Formula & Symmetry & System & Functional & Remark & Result \\
\hline
In$_4$GaAl$_3$N$_8$ & Cm & neutral point defect V$_{N}$ (site 3 of 8), 32 atoms per supercell, pure elements as reference & r²SCAN+D4 & - & defect formation energy 4.40 eV \\
Zr2ZnSi & Amm2 & neutral Si vacancy, 28-atom cell, from the pure elements & r²SCAN & - & defect formation energy 3.77 eV \\
Y$_3$Sc$_2$InN$_6$ & P2/m & point defect C$_{N}$ (next to 2 Sc and 4 Y), substituted fraction x = 1/12 & GGA-PBEsol & doubtful & M$_{tot}$ per cell 0.115 μ_B; maximum spin magnetic moment on a single atom 0.047 μ_B \\
Ta2WGe6 & C222 & - & GGA-PBEsol & - & DOS within ~0.2 eV of E$_F$ 0.307 states/eV per atom; Voigt–Reuss–Hill shear modulus 119.5 GPa; polycrystalline Young's modulus (Hill) 291.3 GPa; ν (Hill average) 0.219; longitudinal wave speed c$_L$ in a polycrystal 5.336 km/s; transverse elastic wave velocity in the polycrystal 3.200 km/s \\
V5Se4 & I4/m & (101) surface, 12.3 Å film & HSE06 & - & calculated energy band gap 0.00 eV \\
YWN3 & Cmcm & - & HSE06 & - & calculated largest spacing between adjacent energy levels near the Fermi level 2.113 eV; calculated occupied-unoccupied gap 2.113 eV \\
SO3 & P21/c & H substituting for O (site 1 of 3), 1 in 24 & r²SCAN & - & M$_{tot}$ per cell 1 μ_B; maximum spin magnetic moment on a single atom 0.190 μ_B \\
Ba$_2$Ti$_2$O$_5$ & P4/mmm & - & optB88-vdW & - & DOS within ~0.4 eV of E$_F$ 0.391 states/eV per atom \\
Rh2O3 & Pbcn & (100) surface, 3.6 Å film & r²SCAN+SOC & - & ionization potential (IP) 4.55 eV \\
ScZn$_3$AlO$_6$ & R3m & neutral point defect V$_{O}$ (site 6 of 6), 33 atoms per supercell, pure elements as reference & SevenNet-0 (machine-learned potential) & - & defect formation energy 6.16 eV \\
CdSnSeTe & R3m & - & r²SCAN+D3(BJ) & - & DOS within ~0.4 eV of E$_F$ 0.137 states/eV per atom \\
FrSeO$_2$F & P2$_1$/m & (010) surface, thickness t = 16.5 Å & HSE06 & - & ionization potential (IP) 7.35 eV \\
SrAgVTe$_3$ & P2$_1$/m & (010) surface, thickness t = 4.2 Å & PBEsol+DMFT & - & calculated energy band gap 0.00 eV \\
Fe$_4$Al$_3$ & I4/mmm & - & r²SCAN & - & volume per atom 12.7 Å³/atom \\
Sc$_3$RuAl$_2$ & P4/mmm & neutral point defect Sc$_{Al}$, 24 atoms per supercell, pure elements as reference & PET-OMat-S (machine-learned potential) & - & defect formation energy 1.46 eV \\
Ir3Zn & I4/mmm & Ag substituting for Zn, 1 in 8 & r²SCAN+SOC & - & DOS within ~0.4 eV of E$_F$ 0.646 states/eV per atom \\